PuCa<sub>2</sub>RbCl<sub>8</sub> in #10 by r2SCAN+rVV10 → formation energy relative to the convex hull 80 meV per atom, atomization energy per atom 4.19 eV per atom, density 3.18 g/cm³, formation energy with SOC -2.556 eV per atom